Simulation summary

1. hafnium tantalum carbide HfTaC2 in P4/mmm, No. 123: DFT-LDA average DOS within approximately ±0.2 eV of the Fermi level 0.264 states/eV per atom, average electron speed at the Fermi level 8.042 10⁵ m/s
2. InGa2PBi2 in I-4m2, No. 119, (001)-plane biaxial strain: -1.5%: DFT-LDA (remark: doubtful: the average over energy may be far from the value at the Fermi level itself, and can even change the other way) average DOS within approximately ±0.2 eV of the Fermi level 0.167 states/eV per atom